- Sc5Se4S (I4/m): r2SCAN mean Bader effective charge QB of Sc 1.58 e, mean Bader effective charge QB of Se -1.51 e, mean Bader effective charge QB of S -1.87 e
- In2AuCa8 (C2/m): r2SCAN mean Bader effective charge QB of Ca 1.20 e, mean Bader effective charge QB of Au -3.44 e, mean Bader effective charge QB of In -3.09 e